With HSE06 on r2SCAN geometries, we obtain for a Ga atom (bonded to 4 O at 1.82 to 1.87 Å) (the higher in coupling of 2 such) in low-density non-crystalline InGaZnO4 (mass density 5.53 g/cm³) (defect-free, quenched sample 2) (remark: such values missed their lab check; a learned potential made the glass) a ⁷¹Ga quadrupole coupling C_Q (eQV_zz/h) of -12.7 MHz.